Calculated properties

CrHf2Pd (Fm-3m, #225) | PBEsol+DMFT | largest lasting moment of a d shell in the paramagnet 0.672 μB | largest instantaneous moment of a d shell 2.055 μB | mass enhancement of the quasiparticles 1.431
CrMnSe4 (C2/m) | PBEsol+DMFT | largest lasting moment of a d shell in the paramagnet 3.030 μB | largest instantaneous moment of a d shell 3.289 μB
Ni2AgSn4 (R-3m, #166) | PBEsol+DMFT | largest lasting moment of a d shell in the paramagnet 0.042 μB | largest instantaneous moment of a d shell 0.950 μB | mass enhancement of the quasiparticles 1.109
1T-niobium(IV) selenide, [1-100] axis strained by +2.4%, remaining dimensions unchanged | PBEsol+DMFT | largest lasting moment of a d shell in the paramagnet 0.176 μB | largest instantaneous moment of a d shell 1.708 μB | mass enhancement of the quasiparticles 1.135
Ni7Cu3 (C2/m, #12) | PBEsol+DMFT | largest lasting moment of a d shell in the paramagnet 0.310 μB | largest instantaneous moment of a d shell 1.019 μB | mass enhancement of the quasiparticles 2.207
SmCo3B2 (P6/mmm, #191) | PBEsol+DMFT | largest lasting moment of a d shell in the paramagnet 0.142 μB | largest instantaneous moment of a d shell 1.417 μB | mass enhancement of the quasiparticles 1.327
monoclinic nickel tungsten oxide, under biaxial strain of +2% in the (010) plane, other dimensions fixed | PBEsol+DMFT | largest lasting moment of a d shell in the paramagnet 1.855 μB | largest instantaneous moment of a d shell 1.899 μB
NiNb2O6 (P-421m) | PBEsol+DMFT | largest lasting moment of a d shell in the paramagnet 1.856 μB | largest instantaneous moment of a d shell 1.902 μB
TaTi2SiC4 (P3m1, #156), -4.5% (10-10) biaxial strain | PBEsol+DMFT | largest lasting moment of a d shell in the paramagnet 0.055 μB | largest instantaneous moment of a d shell 1.481 μB | mass enhancement of the quasiparticles 1.034
RhCoAl (Fmmm, #69) | PBEsol+DMFT | largest lasting moment of a d shell in the paramagnet 1.158 μB | largest instantaneous moment of a d shell 1.746 μB | mass enhancement of the quasiparticles 2.852
Ir12Co2Ni (I4/m, #87), +0.8% (001) biaxial strain | PBEsol+DMFT | largest lasting moment of a d shell in the paramagnet 0.548 μB | largest instantaneous moment of a d shell 1.582 μB | mass enhancement of the quasiparticles 1.275
TiCo2Sn (P4/mmm, #123), -0.5% (001) biaxial strain | PBEsol+DMFT | largest lasting moment of a d shell in the paramagnet 0.449 μB | largest instantaneous moment of a d shell 1.601 μB | mass enhancement of the quasiparticles 1.733
VPd5Te (P4/mmm, #123), uniaxially strained by +1.5% along [001] | PBEsol+DMFT | largest lasting moment of a d shell in the paramagnet 2.103 μB | largest instantaneous moment of a d shell 2.632 μB
alpha-Sr2VO4 (I4/mmm), -1.5% biaxial strain in the (100) plane | PBEsol+DMFT | largest lasting moment of a d shell in the paramagnet 0.690 μB | largest instantaneous moment of a d shell 1.576 μB | mass enhancement of the quasiparticles 2.141
CuBC4N4 (copper(I) tetracyanoborate) (P-43m, #215), -2% (110) biaxial strain | PBEsol+DMFT | largest lasting moment of a d shell in the paramagnet 0.002 μB | largest instantaneous moment of a d shell 0.328 μB
MoVS3Se (Pm, #6) | PBEsol+DMFT | largest lasting moment of a d shell in the paramagnet 0.265 μB | largest instantaneous moment of a d shell 1.787 μB | mass enhancement of the quasiparticles 1.207
Ni3Co (P63/mmc), +2.4% biaxial strain in the (0001) plane, other dimensions held | PBEsol+DMFT | largest lasting moment of a d shell in the paramagnet 1.329 μB | largest instantaneous moment of a d shell 1.776 μB | mass enhancement of the quasiparticles 2.686
VAu2Ag6 (C2/m) | PBEsol+DMFT (remark: not the ground state) | largest lasting moment of a d shell in the paramagnet 3.225 μB | largest instantaneous moment of a d shell 3.427 μB
PdPtBi2O8 (P2/m, #10) | PBEsol+DMFT | largest lasting moment of a d shell in the paramagnet 0.223 μB | largest instantaneous moment of a d shell 1.146 μB | mass enhancement of the quasiparticles 1.121
Ti2Ta2CoAl7 (Imm2, #44), -1% (001) biaxial strain | PBEsol+DMFT | largest lasting moment of a d shell in the paramagnet 0.377 μB | largest instantaneous moment of a d shell 1.633 μB | mass enhancement of the quasiparticles 1.266
ordered VS0.8Se1.2 (P3m1, #156) | PBEsol+DMFT | largest lasting moment of a d shell in the paramagnet 0.498 μB | largest instantaneous moment of a d shell 1.890 μB | mass enhancement of the quasiparticles 1.469
orthorhombic lanthanum titanium trioxide (Pnma, #62), +2.25% shear, axes [010] and [001] | PBEsol+DMFT | largest lasting moment of a d shell in the paramagnet 0.466 μB | largest instantaneous moment of a d shell 1.353 μB | mass enhancement of the quasiparticles 1.876
TiCoFe4 (F-43m, #216) | PBEsol+DMFT | largest lasting moment of a d shell in the paramagnet 1.233 μB | largest instantaneous moment of a d shell 2.119 μB | mass enhancement of the quasiparticles 3.007
Zr3VS3Se5 (P3m1, #156) | PBEsol+DMFT | largest lasting moment of a d shell in the paramagnet 0.802 μB | largest instantaneous moment of a d shell 1.953 μB | mass enhancement of the quasiparticles 1.712
Y3Rh2NiIn3 (P-62m, #189) | PBEsol+DMFT | largest lasting moment of a d shell in the paramagnet 0.050 μB | largest instantaneous moment of a d shell 1.166 μB | mass enhancement of the quasiparticles 1.073
Sc4Fe2O (I4/mmm, #139), fixed Sc4Ga2O cell | PBEsol+DMFT | largest lasting moment of a d shell in the paramagnet 1.553 μB | largest instantaneous moment of a d shell 2.251 μB | mass enhancement of the quasiparticles 3.149
Co2AgS4 (Fd-3m, #227) | PBEsol+DMFT | largest lasting moment of a d shell in the paramagnet 0.067 μB | largest instantaneous moment of a d shell 1.319 μB | mass enhancement of the quasiparticles 1.126
Fe3Cu2 (P-3m1) | PBEsol+DMFT | largest lasting moment of a d shell in the paramagnet 2.596 μB | largest instantaneous moment of a d shell 2.778 μB
NbFeIrNi (Pmmm) | PBEsol+DMFT | largest lasting moment of a d shell in the paramagnet 1.010 μB | largest instantaneous moment of a d shell 1.993 μB | mass enhancement of the quasiparticles 2.080
MnZnF4 (C2/c) | PBEsol+DMFT | largest lasting moment of a d shell in the paramagnet 4.925 μB | largest instantaneous moment of a d shell 4.933 μB
ZnNi5 (Cmmm) | PBEsol+DMFT | largest lasting moment of a d shell in the paramagnet 0.257 μB | largest instantaneous moment of a d shell 1.013 μB | mass enhancement of the quasiparticles 2.087
GaVSe4 (P-1, #2) | PBEsol+DMFT | largest lasting moment of a d shell in the paramagnet 0.570 μB | largest instantaneous moment of a d shell 1.951 μB | mass enhancement of the quasiparticles 1.387